theta-Al2O3 (C2/m), Ga on Al's site next to Mg on Al's site, charge 0, spin 1/2, on the Al site with 4 O at a mean 1.77 Å and the Al site with 6 O at a mean 1.93 Å, about C1 symmetry, nucleus: Ga with 4 O at 1.82 to 1.84 Å, part of the defect, 4.23 Å from the atom with the most spin by HSE06 hybrid DFT (remark: HSE06, which gave the structure, may spread the hole too far; the isotropic part lacks core polarization) → principal value of A(⁶⁹Ga) closest to zero -2.76 MHz, ⁶⁹Ga principal hyperfine coupling constant (second largest in magnitude) -3.33 MHz, principal value of A(⁶⁹Ga) with the greatest magnitude -3.55 MHz
zinc-blende GaP (F-43m), Hf on Ga's site, charge 0, spin 1/2, about D2 symmetry, nucleus: Ga with 4 P at 2.35 to 2.36 Å, 7.74 Å from the atom with the most spin, mean of 4 alike by HSE06 hybrid DFT (remark: the isotropic part lacks core polarization) → principal value of A(⁶⁹Ga) closest to zero 9.02 MHz, ⁶⁹Ga principal hyperfine coupling constant (second largest in magnitude) 9.11 MHz, principal value of A(⁶⁹Ga) with the greatest magnitude 10.2 MHz
gallium nitride, manganese atom occupying a gallium lattice site, charge +1, spin 3/2, about Cs symmetry, nucleus: Ga with 4 N at 1.93 to 2.00 Å, 3.2 Å from the atom with the most spin, mean of 2 alike by HSE06 hybrid DFT (remark: the isotropic part lacks core polarization) → principal value of A(⁶⁹Ga) closest to zero 20.3 MHz, ⁶⁹Ga principal hyperfine coupling constant (second largest in magnitude) 20.6 MHz, principal value of A(⁶⁹Ga) with the greatest magnitude 24.9 MHz